First-principles data

HSE06 predicts that an O vacancy with added N near the interface of amorphous Al2O3 on amorphous InGaZn4O7 (0.4 Å into the amorphous Al2O3 from interface 2) (remark: one site in one model; a metastable level; this method missed its lab check) has a (+1/0) charge transition level above the a-InGaZn$_4$O$_7$ VBM of 1.53 eV and a (0/-1) charge transition level above the a-InGaZn$_4$O$_7$ VBM of 1.52 eV.
TASK predicts that an O vacancy with added NH near the interface of amorphous HfO2 on amorphous InGaZn4O7 (0.2 Å into the amorphous HfO2 from interface 1) (remark: one site in one model; a metastable level in HSE06; the glass itself may hold the carrier; the passivant doesn't stay bonded at the defect; includes a wider rearrangement of the stack; the same calculation in HSE06 missed its lab check) has a (+3/+2) charge transition level above the a-InGaZn$_4$O$_7$ VBM of 1.42 eV and a (+2/+1) charge transition level above the a-InGaZn$_4$O$_7$ VBM of 1.81 eV.